DFT results

Cs2 F6 Hg1 [Fm-3m], (110) surface plane, 12.8-Å-thick slab | r2SCAN+SOC | computed band gap: 0.00 eV
O2 Sr1 Zn1 [R-3m] | DFT-PBEsol | mean electron mass: 0.52 m_e
PtPd2Ag6 [C2/m], Au substituting for Ag (next to 8 Ag, 1 Pd and 3 Pt), 16.7% Au | DFT-PBEsol | density of states within about 0.4 eV of the Fermi level: 0.351 states/eV per atom
Ba1 Pt1 Zn1 [P63/mmc] | r2SCAN+SOC | density of states within about 0.2 eV of the Fermi level: 0.432 states/eV per atom
Ti2ZnO [Cmcm], (001) surface, 10.3 Å film | DFT-r2SCAN | work function: 3.65 eV
Ca2 In8 Sn1 [Cmmm], Ga_In center (site 3 of 3), substitution level 1/24 | DFT-r2SCAN | substitution energy: 0.25 eV
zircon-type PrCrO4, (110) surface plane, 7.7-Å-thick slab | DFT-PBEsol (remark: doubtful: the cell may not be fully relaxed) | work function: 4.55 eV
Ag2 La5 Sb1 [I4/mcm], Cu_Ag center, substitution level 1/8 | DFT-HSE06 | substitution energy: 0.14 eV
In2 Mg1 [P-62m], (10-10) surface plane, 14.5-Å-thick slab | DFT (LDA) (remark: doubtful: it includes the strain energy of another functional's geometry) | surface energy: 0.68 J/m2
Al1 As4 In5 P2 [P1] | DFT-PBEsol | volume: 26.1 Å³/atom
Ti3SnC [P4/mbm], (100) surface, 5.9 Å film | DFT (LDA) | density of states within about 0.2 eV of the Fermi level: 1.363 states/eV per atom
P1 Se1 Si1 Te1 Y4 [P2/m] | DFT-r2SCAN | mean distance from Se to its 6 nearest neighbours: 3.026 Å | mean distance from Te to its 6 nearest neighbours: 3.080 Å